{"compound": "CaGa4O7", "space_group": "C2/c", "method": "r2SCAN meta-GGA", "D_calc [g/cm3]": 4.41, "energy above the convex hull of competing phases [meV atom⁻¹]": -2, "cohesive energy Ec [eV per atom]": 5.08}
{"compound": "tetragonal MoO2(101)/cubic SrCl2(111) interface", "method": "r2SCAN+rVV10", "closest atomic contact across the interface [Å]": 2.36, "interfacial dipole [eV]": -0.473}